Simulation summary

[rev-vdW-DF2 on r2SCAN+rVV10 geometries] a-La2O3, reaction La-O + HBr → La-Br + H-O of one molecule with one La-O bond, one bond selected for low product energy, r = 2.36 Å, CN(attacked La) = 6 O, CN(leaving O) = 3 La, angles to the bond at the leaving atom 105° and 114° (remark: the same calculation in r2SCAN+rVV10 missed its lab check on reaction energies; a learned potential made the glass; other bonds change too; the search is unsure in glasses with a metal; the molecule falls apart with no barrier; the attacked bond doesn't fully break): reaction energy (from the free gas and the empty glass, negative if favourable) = -2.51 eV
[HSE06-D3(BJ)//r2SCAN+rVV10] 4H-SiC (0001) surface with all dangling bonds capped by H, reaction SiH2(g) + H* → SiH3* (insertion in a surface bond) at a surface Si atom, A = 0.98 nm² per surface cell (remark: not checked against measurements; a structure isn't fully relaxed): reaction energy (from the separated reactants to the product, at the best site found) = -2.76 eV
[RPBE//rev-vdW-DF2] SiH3Cl* → SiH2Cl* + H* on Ni/Si-terminated NiSi(111) with 1.9 EtCp/nm² preadsorbed, in-plane cell area 1.54 nm² (remark: not checked against measurements; an adsorbed state may be short-lived): reaction energy (each species adsorbed separately) = -1.38 eV
[r2SCAN+rVV10//rev-vdW-DF2] CH3OH* dissociation into CH3* and OH* on Ir(111) with 3.9 preadsorbed CO per nm², in-plane cell area 1.03 nm² (remark: not checked against measurements): reaction energy (each species adsorbed separately) = 0.01 eV
[RPBE//rev-vdW-DF2] the reaction HCHO* → HCO* + H* on Ru(0001) precovered with 5.9 CH3 per nm², 1.02 nm² cell (remark: not checked against measurements; an adsorbed state may be short-lived): reaction energy (each species adsorbed separately) = -0.72 eV
[r2SCAN+rVV10//rev-vdW-DF2] adsorbed-state conversion of Hf(NH2)Br2 into Hf(HBr)(NH)Br on (100)-oriented HfN with hafnium/nitrogen surface termination (remark: this method puts whole depositions too far uphill): reaction energy (each species adsorbed separately) = 2.43 eV
[optB88-vdW//rev-vdW-DF2] splitting of adsorbed Al(CH3CH(CH2)CH3)2Cl into surface-bound Al(CH3CH(CH2)CH3)2 and one chlorine adatom on the aluminum-terminated (100) face of NiAl (remark: this method puts whole depositions too far uphill): reaction energy (each species adsorbed separately) = -0.14 eV
[RPBE//rev-vdW-DF2] dissociation of adsorbed CHCOH into adsorbed CHCO and H on Rh(100) (remark: not checked against measurements): reaction energy (each species adsorbed separately) = 0.12 eV
[r2SCAN+rVV10//rev-vdW-DF2] the reaction MoO(acac)2(OH)* + H* → MoO(acac)2* + H2O* on Mo(111), acac: acetylacetonate (remark: this method puts whole depositions too far uphill; close to its periodic image, so may depend on the cell's size): reaction energy (each species adsorbed separately) = 1.33 eV
[r2SCAN+rVV10] non-crystalline SiOCN with 11 atom % H (represented by Si40O40N18C10H14), reaction Si-C + HBr → Si-Br + H-C of one molecule with one Si-C bond, at a representative 1.86 Å Si–C bond, attacked Si coordinated by 2 O, 1 N and 1 C, leaving C by 2 H and 2 Si at 109°, 110° and 112° to the bond (remark: this method missed its lab check on reaction energies; the glass is a bond-switching model): reaction energy (from the free gas and the empty glass, negative if favourable) = -0.08 eV
[RPBE//rev-vdW-DF2] ring-opening reaction of cyclo[C(CH3)(NCH3)N(CH3)SiH]* to adsorbed SiHC(CH3)(NCH3)2 over Co(0001) (remark: not checked against measurements): reaction energy (each species adsorbed separately) = 1.03 eV
[RPBE//rev-vdW-DF2] *Al(CH3)F → *Al(CH3) + *F on Ni2Al3(10-11) (Al-terminated) (remark: this method puts whole depositions too far uphill): reaction energy (each species adsorbed separately) = -0.35 eV
[RPBE//r2SCAN+rVV10] clean bixbyite Y2O3(111) surface, etch step *OH + *OH → *O + H2O(g) (H2O forming from OH and a neighbouring OH; once the site has reacted with 2 HCl), simulation cell of 1.94 nm² (remark: not checked against measurements; other bonds change too; the initial surface may have a lower form): reaction energy (to the separated products, at the best site found) = 2.31 eV
[HSE06-D3(BJ)//r2SCAN+rVV10] amorphous Si2N2O with surface concentrations [NH2] = 1.7 nm⁻², [OH] = 3.4 nm⁻² and [NH] = 3.4 nm⁻², etch step (*N)(*O)2Si(OH) + H2O(g) + H2O(g) → (*N)(*O)Si(OH)2 + *OH + H2O(g) (H2O breaking the Si-O back bond, with a second H2O as the proton's relay), initial coordination shell of the reacting Si: 3 O at 1.62, 1.63 and 1.63 Å plus 1 N at 1.71 Å, scissile bond 1.63 Å, supercell area 1.18 nm² (remark: not checked against measurements; its edge-sharing tetrahedra may be unusually reactive; one patch of a glass that a learned potential made; one site of one small amorphous model; the surface is metastable, as it has a lower form): reaction energy (from the separated reactants to the separated products) = 0.15 eV, reaction energy (from the separated reactants to the adsorbed products, before desorption) = -0.87 eV
[HSE06-D3(BJ)//r2SCAN+rVV10] bare (10-10) surface of GaN, etch step *NH2 + *NH → *N + NH3(g) (NH3 forming from NH2 and a neighbouring NH; once the site has reacted with 3 HBr), simulation cell of 0.99 nm² (remark: not checked against measurements; the initial surface may have a lower form): reaction energy (to the separated products) = 4.08 eV, reaction energy (to the adsorbed products, before desorption) = 2.73 eV
[r2SCAN+rVV10//rev-vdW-DF2] reaction Mo((CH3)3CN)2(N(CH3)2)2* + H* → Mo((CH3)3CN)2(N(CH3)2)* + HN(CH3)2* on Si-terminated Mo5Si3(110) (remark: this method puts whole depositions too far uphill): reaction energy (each species adsorbed separately) = -0.56 eV
[RPBE//r2SCAN+rVV10] α-cristobalite SiO2(101) terminated by 4.9 non-geminal single silanol groups per nm², reaction O-GaEt2* + O3 → O-GaEt(OOOEt)* (oxidant's insertion; following O-H* + GaEt3 → O-GaEt2* + C2H6; the grafted Ga is bonded to one O and one OH of the surface), A = 1.63 nm² per surface cell (remark: not checked against measurements): reaction energy (from the separated reactants to the product) = -2.60 eV, reaction energy (from the separated reactants to the product, at the best site found) = -2.47 eV
[RPBE//rev-vdW-DF2] SiN(CH3)2_ad → N(CH3)2_ad + Si_ad on Ti5Si3(0001) (mixed Si and Ti termination) (remark: not checked against measurements; the program warned about an electronic state): reaction energy (each species adsorbed separately) = 0.00 eV
[rev-vdW-DF2] dissociation of adsorbed OC(O)CHC(O)O into adsorbed OC(O)CC(O)O and H on Pt(111) (remark: not checked against measurements): reaction energy (each species adsorbed separately) = 0.09 eV
[RPBE//rev-vdW-DF2] decomposition of chemisorbed or physisorbed CHCNH to surface-bound CHCN and H on Co/Si-terminated CoSi2(110) (remark: not checked against measurements): reaction energy (each species adsorbed separately) = 0.16 eV
[r2SCAN+rVV10] otherwise bare Si(001)-(2×1), reaction GeH3* → GeH2* + H* (decomposition of an adsorbed fragment; the group's H moves to a surface Si atom that is three or more bonds from its site) at the two atoms of one dimer (Si-GeH3 and Ge-H), A = 2.36 nm² per surface cell (remark: not checked against measurements; a bare dimer is flat rather than buckled in some state): reaction energy = 0.32 eV, reaction energy (to the product, at the best site found) = -1.04 eV
[ωB97M-V//r2SCAN+rVV10] diamond(001)-2x1, H-covered except at the site, reaction F* + H* → HF(g) (recombinative desorption) at the two atoms of one dimer (C-F and C-H), A = 1.01 nm² per surface cell (remark: not checked against measurements): reaction energy (to the separated products) = 3.23 eV, reaction energy (to the adsorbed products, before desorption) = 2.85 eV, desorption energy of the gaseous product = 0.38 eV
[optB88-vdW//rev-vdW-DF2] elementary step Al(CH3)ClF* → Al(CH3)Cl* + F* on D0₂₃-type ZrAl3(110) with Al termination (remark: this method puts whole depositions too far uphill): reaction energy (each species adsorbed separately) = 0.30 eV
[rev-vdW-DF2 on r2SCAN+rVV10 geometries] Si28B6P4O75 model of BPSG with three B and two P for every 14 Si, reaction Si-O + H2S → Si-SH + H-O of one molecule with one Si-O bond, arithmetic mean across 3 typical bonds (remark: the same calculation in r2SCAN+rVV10 missed its lab check on reaction energies; the glass is a bond-switching model): reaction energy (from the free gas and the empty glass, negative if favourable) = 1.38 eV